MoP4 (#15) | r²SCAN | density 4.48 g cm⁻³ | cohesive energy (E_coh) 4.23 eV per atom | total DOS at the Fermi energy 0.06 per eV per atom
LiSiB (Pnma) | HSE | net magnetization 0.0 μB/atom
Mg5I2O12 (#148) | diffusion Monte Carlo on cohesion (with LDA's fixed nodes) | DMC cohesive energy 4.02 eV per atom
EuNbO4 (#166) | r²SCAN | volume 12 A^3/atom
Be2As2O7 (#8) | r²SCAN+rVV10 | heat of formation -1.8 eV per atom
Cs2MnPF (#129) | r²SCAN | volume 28 A^3/atom
MnCoGe (P4/nmm) | r²SCAN | density 7.53 g cm⁻³ | E_compound − E_competing phases 45 meV/atom | cohesive energy (E_coh) 4.14 eV per atom | total DOS at the Fermi energy 0.47 per eV per atom
Co2CrCl6 (#58), transition: Néel | r²SCAN+U+rVV10 fit to orders, Monte Carlo | T_N from exchange constants fitted to spin-configuration energies 121 K
Li2FeGeO4 (#31) | r²SCAN+U | heat of formation -2.0 eV per atom
Cs2ZnCl2F2 (#62) | r²SCAN+rVV10 | computed bandgap 5.5 eV
Cu4NiSi2S7 (#5) | GGA-PBE | heat of formation -0.4 eV per atom
LiRhSe2 (#164) | GGA-PBEsol | net magnetization 0.0 μB/atom
BaVO3 (Pm-3m) | r²SCAN+U | density 6.42 g cm⁻³ | E_compound − E_competing phases 90 meV/atom | total DOS at the Fermi energy 0.30 per eV per atom
Mn2Ni3P3 (#139) | r²SCAN+rVV10 | largest local moment 3.36 Bohr magnetons | saturation magnetic polarisation Js 0.00 T | modulus of the electron spin polarization P(EF) 10 % | E(lowest non-FM order) − E(FM) -171 meV per magnetic atom
ScRhSi (P-62m) | r²SCAN | volume 16 A^3/atom
Cs2Zn2BeSe4 (#21) | r²SCAN+rVV10 | computed bandgap 2.6 eV
CeCuSi2 (#63) | r²SCAN | largest local moment 0.88 Bohr magnetons | saturation magnetic polarisation Js 0.00 T | modulus of the electron spin polarization P(EF) 0.0 % | E(lowest non-FM order) − E(FM) -9 meV per magnetic atom
LiInGe (#186) | r²SCAN | heat of formation -0.3 eV per atom
Ti4Ta5C8F2 (P-3m1) | r²SCAN+rVV10 | net magnetization 0.0 μB/atom
LiPrSb2 (#129) | r²SCAN+rVV10 | heat of formation -1.0 eV per atom
LaSc3O6 (#176) | GGA-PBE | volume 14 A^3/atom
K2CdZnF6 (#225) | GGA-PBEsol | density 4.11 g cm⁻³
NbTeCl (#157) | r²SCAN+rVV10 | net magnetization 0.0 μB/atom
Ti4WSi3 (#162) | r²SCAN | density 6.30 g cm⁻³ | E_compound − E_competing phases -9 meV/atom | cohesive energy (E_coh) 5.83 eV per atom | total DOS at the Fermi energy 0.46 per eV per atom
Tl2Hg3Se3S (P-1) | HSE06+D3 | computed bandgap 1.7 eV
Rb3N2Br9 (#123) | r²SCAN | net magnetization 0.0 μB/atom
NaLi2As (Pnma) | r²SCAN+rVV10 | computed bandgap 1.3 eV
Li2OsO4 (I41md) | r²SCAN | net magnetization 0.0 μB/atom
LuOF (#29) | HSE | computed bandgap 6.3 eV
Cu2PO4 (#121) | vdW-DF3-opt2 | heat of formation -1.4 eV per atom
GdCo3B2 (#191) | r²SCAN | net magnetization 1.2 μB/atom [measured: saturation moment per atom 1.15 μB]
Na2H(BH4) (#26) | r²SCAN | G-modulus 6.1 GPa | elastic modulus (E) 16 GPa